Simulation summary

Ti3GaN4 [I4/mmm] / r2SCAN / heat of formation: -1.41 eV per atom
WFeCl6 [Cm] / r2SCAN+U+rVV10 / heat of formation: -1.03 eV per atom